{"formula": "Al(iPr-amd)I2 adsorbed on Al/Cu-terminated θ-CuAl2(101)", "case": "iPr-amd: N,N'-diisopropylacetamidinate", "xc": "RPBE//rev-vdW-DF2", "remark": "the same calculation in rev-vdW-DF2 missed its lab check; some starts fell apart, so it may be short-lived", "adsorption energy (negative if bound) [eV]": 0.69, "formation energy (against Al(s), CH4(g), NH3(g), HI(g) and H2(g)) [eV]": 5.89}
{"formula": "otherwise clean InN(11-20)", "case": "reaction C2H5* + H* → C2H6(g) (recombinative desorption) at two bonded surface atoms (In-C2H5 and N-H), 1.40 nm² cell", "xc": "transition-state theory on RPBE//r²SCAN+rVV10", "remark": "r2SCAN+rVV10 missed its lab check on barriers", "log10 of the rate constant of crossing the barrier in s⁻¹ (400 °C)": 0.2, "log10 of the rate constant of crossing the barrier in s⁻¹ (550 °C)": 2.5, "log10 of the rate constant of crossing the barrier in s⁻¹ (700 °C)": 4.1}
{"formula": "fluorinated monoclinic HfO2(-111) at a coverage of 18.3 F nm⁻²", "case": "one impact of a neutral 25 eV Ne atom, perpendicular incidence, path 1.14 Å from F lying 1.0 Å above the top and 1.30 Å from Hf lying 0.5 Å below the top, slab temperature 0 K", "xc": "PBEsol on r²SCAN geometries", "remark": "not checked against measurements; one trajectory, not a mean", "lasting energy change (of the relaxed slab holding the Ne and whatever left it, at rest, over the untouched slab and the free projectile) [eV]": 2.72}
{"formula": "substitutional Al on the Si site near the interface of SiO2 on the polar faces of Al0.25Ga0.75N", "case": "1.9 Å into the amorphous SiO2 from interface 2, the N face, (000-1), of Al0.25Ga0.75N against SiO2, at a site bonded to 1 N + 3 O, Fermi level at the VBM of Al0.25Ga0.75N, against fcc Al and Si", "xc": "r²SCAN", "remark": "one site in one model; not checked against measurements", "formation energy (charge 0) [eV]": 1.14, "formation energy (charge -1) [eV]": 1.95}
{"formula": "a-InGaZnO (In:Ga:Zn = 4:1:1)", "case": "O atom (bonded to 3 In; 2.85 Å from the defect) at an O vacancy holding two H (charge +2; as one H on metal and a hydroxyl; the missing O was bonded to 3 In; nearest metals In at 2.1 Å, In at 2.1 Å, In at 2.2 Å, In at 3.0 Å and In at 3.5 Å)", "xc": "r²SCAN", "remark": "not checked against measurements; a learned potential made the glass; the structure isn't a minimum in HSE06; without the cell's charged background, about 0.2 eV higher per unit of positive charge; with the core hole its sign may differ", "initial-state O 1s binding-energy shift (relative to its element's mean in the defect-free film) [eV]": 0.01, "initial-state O 1s binding-energy shift (relative to the same atom without the defect) [eV]": 0.19}
{"formula": "clean Ta(110) surface", "case": "C atom (in C14H17Ru; bonded to H, 2 C and Ru; one of 4 alike) of reacted Ru(EtCp)2 (split into C14H17Ru (on Ta) and H (on Ta)), θ = 0.81 nm⁻²", "xc": "PBEsol ΔSCF on r²SCAN+rVV10 geometries", "remark": "its lab check passed, but had no case like this; other products may be lower; a charge-transfer final state, so the main line may lie higher", "core-level C 1s binding energy (from the Fermi level, calibrated to one measured line) [eV]": 284.63}
{"formula": "ferroelectric Ta2Bi2SrO9", "case": "interstitial fluorine, Δμ_i = 0 for all elements, relative to the elemental phases", "xc": "r²SCAN with HSE06 band edges", "remark": "a lower state may be missing; not checked against measurements", "formation energy with Fermi level in mid gap [eV]": -1.36, "most stable charge with Fermi level in mid gap [e]": -1}
{"formula": "hydroxylated (0001) surface of α-Al2O3 at a bridging OH coverage of 15.3 nm⁻²", "case": "band of the antisymmetric deformation of CH3 bonded to N (mixed with the antisymmetric deformation of CH3 bonded to Si; 4 modes per cell) at the reacting site before the step O-H* + O-SiMe2(NMe2)* → (O)2SiMe2* + HNMe2 (earlier: SiMe2(NMe2)2 binds at O-H and loses NMe2 as HNMe2), 1.4 nm² supercell", "xc": "GGA-PBEsol", "remark": "not checked against measurements; rough, from few k-points", "infrared intensity (per cell, summed over both in-plane directions) [km/mol]": 40}
{"formula": "diffusion of the Si self-interstitial along the coincidence interface of B20 CoSi(001) with bcc Ta(110)", "case": "matched at 6:15 surface cells, rotated by 1°, Ta strained by 2.7% and -3.2%", "xc": "GGA-PBEsol", "remark": "the same calculation in r2SCAN missed its lab check; an idealized interface; not relaxed in its magnetic state; the defect's lowest form includes an antisite, and might come apart; the interface was relaxed in a higher electronic state", "segregation energy from the same defect in bulk CoSi (negative if bound) [eV]": -4.64}
{"formula": "3C-SiC", "sg": "F-43m, no. 216", "case": "interstitial manganese, lowest-energy structure on the migration pathway", "xc": "HSE", "remark": "not checked against measurements", "relaxation volume (charge +1, Fermi level at the valence band top) [Å³]": 7.5, "relaxation volume (charge +1, Fermi level at the conduction band bottom) [Å³]": 7.1}
{"formula": "an O vacancy with added S near the interface of amorphous SiO2 on amorphous InGaZnO4", "case": "1.3 Å into the amorphous InGaZnO4 from interface 1", "xc": "TASK", "remark": "one site in one model; shallow levels aren't counted; the passivant doesn't stay bonded at the defect; includes a wider rearrangement of the stack; a more oxidized form may be more stable; its depth differs with its charge", "stable charge with the Fermi level at the VBM of amorphous InGaZnO4 [e]": 6}
{"formula": "PH2 adsorbed on Al-terminated Ni2Al3(10-11)", "xc": "rev-vdW-DF2", "remark": "this method missed its lab check", "formation energy (against PH3(g) and H2(g)) [eV]": -1.44}